Calculated properties

formula, theory, result
zinc-blende BN (110) on top of Ba3GeO (010), r²SCAN+rVV10, ideal work of separation 1.11 J/m^2; closest atomic contact across the interface 1.42 Å; interfacial dipole 2.05 eV
Fm-3m Ag(111) on P63/mmc La(0001), r²SCAN+rVV10, ideal work of separation 2.25 J/m^2; closest atomic contact across the interface 2.99 Å; contact potential difference Φ(Ag) − Φ(La) 1.11 eV
Fm-3m ZrO2(111) on R-3m Bi2Se3(0001), r²SCAN+rVV10, ideal work of separation 0.290 J/m^2; closest atomic contact across the interface 3.10 Å; interfacial dipole 0.0722 eV
"P63/mmc C(0001) on C2/m NbSb2(001), fit 4", r²SCAN+rVV10, ideal work of separation 0.556 J/m^2; closest atomic contact across the interface 2.38 Å; contact potential difference Φ(C) − Φ(NbSb2) 0.399 eV